crystal	system	method	remark	harmonic ν_max of H [1/cm]	net Bader charge of H [e]
O-site H (H_O) in an amorphous InGaZnO4 model cooled at 3 K/ps	q = +1, H–Zn = 1.87 Å, H–In = 1.94 Å, nearest O at 2.64 Å from H	r2SCAN	a learned potential made the glass; this method's wavenumbers just missed their lab check	1275	-0.48